zirconium trisulfide (ZrS3) (space group P2_1/m); r²SCAN+D4; calculated density: 3.68 g cm⁻³; E_hull (compound itself excluded from the hull): -87 meV/atom [experimental value: density 3.66 g/cm³ (monoclinic, 298 K)]
potassium thioantimonate (K3SbS4) (space group I-43m); r²SCAN+rVV10; calculated density: 2.72 g cm⁻³; E_hull (compound itself excluded from the hull): 6 meV/atom; cohesive energy (E_coh): 3.31 eV per atom
cadmium manganese tin oxide CdMnSnO4 (space group P4_122); r²SCAN+U; calculated density: 6.24 g cm⁻³; E_hull (compound itself excluded from the hull): -8 meV/atom
holmium platinum telluride Ho5Pt2Te2 (space group Cmcm); DFT-HSE06; calculated density: 10.39 g cm⁻³; E_hull (compound itself excluded from the hull): 45 meV/atom
magnesium manganese chloride MgMnCl4 (space group R-3m); r²SCAN+U+rVV10; calculated density: 2.72 g cm⁻³; E_hull (compound itself excluded from the hull): 1 meV/atom
platinum silicide Pt3Si4 (space group C2/m); DFT-r2SCAN; calculated density: 10.35 g cm⁻³; E_hull (compound itself excluded from the hull): 53 meV/atom; cohesive energy (E_coh): 5.64 eV per atom; DOS at the Fermi level: 0.30 per eV per atom
Sr4(CN2)N2 (space group Pnma); DFT-r2SCAN; calculated density: 4.12 g cm⁻³; E_hull (compound itself excluded from the hull): -9 meV/atom; cohesive energy (E_coh): 4.61 eV per atom
Mg2Ga2Se2S3 (space group P-3m1); DFT-r2SCAN; calculated density: 3.72 g cm⁻³; E_hull (compound itself excluded from the hull): 2 meV/atom; cohesive energy (E_coh): 3.74 eV per atom
CuPtTe4 (space group P2/m); r²SCAN+rVV10; calculated density: 8.77 g cm⁻³; E_hull (compound itself excluded from the hull): 20 meV/atom; cohesive energy (E_coh): 3.59 eV per atom; DOS at the Fermi level: 0.49 per eV per atom
Tb4IrAg (space group F-43m); DFT-r2SCAN; calculated density: 10.12 g cm⁻³; E_hull (compound itself excluded from the hull): 0 meV/atom; DOS at the Fermi level: 0.88 per eV per atom
Dy6Ni2Si (space group Immm); DFT-r2SCAN; calculated density: 8.66 g cm⁻³; DOS at the Fermi level: 0.63 per eV per atom
HfTaNi6 intermetallic (space group P-6m2); DFT-r2SCAN; calculated density: 12.05 g cm⁻³; E_hull (compound itself excluded from the hull): 14 meV/atom; cohesive energy (E_coh): 5.69 eV per atom; DOS at the Fermi level: 0.40 per eV per atom